Simulation summary

Formula  Space group  Method  Energy at which direct absorption first reaches 1 per micrometre [eV]  Calculated absorption onset relative to the band gap [eV]  Energy at which direct absorption first reaches 10 per micrometre [eV]  Direct optical absorption coefficient α at λ = 589 nm [per μm]  Limiting efficiency of a 0.5-micrometre-thick solar cell based on the direct absorption spectrum [%]
K$_{3}$LiCr$_{2}$O$_{8}$  P$\bar{3}$m1  r2SCAN shifted to the HSE06 gap  4.47  0.08  4.56  0.00  0.0
PbInNpBr6  P-31c  r2SCAN+rVV10 shifted to the HSE06 gap  4.24  0.77  4.64  0.00  0.2
La5AlSi2O13  Pm  r2SCAN shifted to the HSE06 gap  6.39  0.27  6.85  0.00  0.0
CsRb2KV2O7  C2/m  r2SCAN shifted to the HSE06 gap  5.14  0.08  5.28  0.00  0.0
FrSeO2F  P21/m  r2SCAN shifted to the HSE06 gap  5.08  0.02  5.73  0.00  0.0
CsNa2CeBr6  R3  r2SCAN+U shifted to the HSE06 gap  6.08  1.25  6.98  0.00  0.0
Sr$_{2}$OTe  P4/nmm  r2SCAN+rVV10 shifted to the HSE06 gap  3.22  0.42  3.94  0.00  2.4
C$_{8}$H$_{12}$N$_{2}$S$_{2}$Zn$_{2}$  Cmc2$_{1}$  r2SCAN+rVV10 shifted to the HSE06 gap  4.43  0.13  4.87  0.00  0.0
NaMg$_{4}$Os$_{2}$H$_{13}$  P6$_{3}$/mmc  r2SCAN shifted to the HSE06 gap  4.83  0.29  5.40  0.00  0.0
C17H16AgClN2  P-1  r2SCAN+rVV10 shifted to the HSE06 gap  4.70  0.18  5.31  0.00  0.0
SrZn2Cl6  C2/c  r2SCAN+rVV10 shifted to the HSE06 gap  5.73  0.12  6.48  0.00  0.0
K$_{4}$OF$_{2}$  Pbam  r2SCAN shifted to the HSE06 gap  3.37  0.17  4.54  0.00  1.8
In2NpSbO8  Cmmm  r2SCAN shifted to the HSE06 gap  3.28  0.13  4.83  0.00  1.6
TlPbPO4  P2_1/m, monoclinic  r2SCAN+rVV10 shifted to the HSE06 gap  4.53  0.27  4.95  0.00  0.0
CsNpF$_{8}$  P4/nmm  r2SCAN shifted to the HSE06 gap+SOC  2.76  0.04  3.26  0.00  7.5
GdIrH$_{6}$  R$\bar{3}$m  r2SCAN shifted to the HSE06 gap  3.32  0.33  3.94  0.00  2.1